Calculated properties

r2SCAN meta-GGA predicts that EuOBr (P4/nmm) has a calculated energy gap of 0.00 eV.
DFT (PBE) predicts that wurtzite LiBr (P6₃mc) has a ΔH_f of -1.57 eV atom⁻¹. Measurements on LiBr (Fm-3m) find a formation enthalpy of -350.9 kJ/mol (298 K).
r2SCAN meta-GGA predicts that LiCoO₂ (C2) has a ρ_calc of 5.10 g cm⁻³, an energy relative to the most stable decomposition products of 89 meV atom⁻¹ and a cohesive energy of 4.66 eV atom⁻¹. When LiCoO2 (α-NaFeO2 type, R-3m) is measured, the density is 5.16 g/cm³.
r²SCAN+rVV10 gives Cs2YI2Cl4 (I4/mmm) a ΔH_f of -2.01 eV atom⁻¹.
r²SCAN+rVV10 predicts that GdWO₃N (P1) has a volume per atom of 12.7 Å³/atom.
DFT (PBE) predicts that Na2SO4 (I-4) has a ρ_calc of 2.05 g cm⁻³ and a cohesive energy of 4.27 eV atom⁻¹. Experiment gives Na2SO4 (Fddd) a density of 2700 kg/m³, or 2.7 g/cm³ (323 to 373 K) and a cohesive energy of 2877.2 kJ/mol (298 K).
r2SCAN meta-GGA predicts that HgPtF₆ (C2/m) has a ρ_calc of 7.35 g cm⁻³, an energy relative to the most stable decomposition products of 23 meV atom⁻¹ and a cohesive energy of 2.99 eV atom⁻¹. Measurements on HgPtF6 (LiSbF6 type, R-3) find a density of 7.55 g/cm³ (powder).
r2SCAN meta-GGA gives NaAlSnS₄ (I-4) a calculated energy gap of 2.97 eV.
r2SCAN meta-GGA predicts that MnIn₂GaO₆ (P-6m2) has a ΔH_f of -1.97 eV atom⁻¹.
r2SCAN meta-GGA gives Lu₂VO₅ (C2/m) a magnetic moment of 0.00 Bohr magnetons per atom.
r2SCAN meta-GGA gives CaGe₂ (P-3m1) a volume per atom of 23.7 Å³/atom.
r²SCAN+rVV10 gives TlCu₃Se₂ (C2/m) a ΔH_f of -0.24 eV atom⁻¹.
r2SCAN meta-GGA gives Nb4Co7Ga4 (I-42m) a ΔH_f of -0.30 eV atom⁻¹.
HSE06 hybrid DFT gives SrAgTeCl (P4/nmm) a calculated energy gap of 2.38 eV.
r²SCAN+rVV10 predicts that SiBS₄ (P1) has a ρ_calc of 1.95 g cm⁻³, an energy relative to the most stable decomposition products of 54 meV atom⁻¹ and a cohesive energy of 4.45 eV atom⁻¹.
r²SCANh gives ZnBe3Se4 (I-42m) a calculated energy gap of 3.67 eV.